Simulation summary

CHGNet 0.3.0 (machine-learned potential) predicts that InAlPAs [Pmm2] (under +5.4% shear between [100] and [010]) has an energy relative to the unstrained structure of 0.874 meV atom⁻¹ and a shear stress σs of 0.214 GPa.
PET-OMat-S (machine-learned potential) gives Ba2CaMoO6 [Fm-3m] (-1.5% biaxial strain in the (001) plane) an energy relative to the unstrained structure of 5.216 meV atom⁻¹ and a mean in-plane stress σ∥ (positive = tensile) of -3.796 GPa.
r2SCAN predicts that MgZn4O5 [Imm2] (+1.2% uniaxial strain along [010]) has an energy relative to the unstrained structure of 0.544 meV atom⁻¹ and an axial stress under uniaxial loading (tensile positive) of 1.258 GPa.
LDA predicts that rutile SnO2 (+1.6% biaxial strain parallel to (001), zero out-of-plane strain) has an energy relative to the unstrained structure of 7.202 meV atom⁻¹ and a mean in-plane stress σ∥ (positive = tensile) of 5.889 GPa.
modified Tersoff (force field) gives 4H-Si (+1% (11-20) biaxial strain) an energy relative to the unstrained structure of 2.654 meV atom⁻¹ and a mean in-plane stress σ∥ (positive = tensile) of 2.059 GPa.
PBE gives rock-salt SnSe [Fm-3m] (+0.8% biaxial strain in the (001) plane) an energy relative to the unstrained structure of 1.474 meV atom⁻¹ and a mean in-plane stress σ∥ (positive = tensile) of 0.989 GPa.
PET-OMat-S (machine-learned potential) gives RuRhCo2 [P3m1] (-1.5% biaxial strain in the (0001) plane) an energy relative to the unstrained structure of 8.535 meV atom⁻¹ and a mean in-plane stress σ∥ (positive = tensile) of -7.486 GPa.
PET-OMat-S (machine-learned potential) gives a sheet of HfVSe4 (-0.5% uniaxial strain along a shortest lattice vector) an energy relative to the unstrained structure of 0.168 meV atom⁻¹ and a 2D uniaxial stress σ (positive in tension) of -0.291 N/m.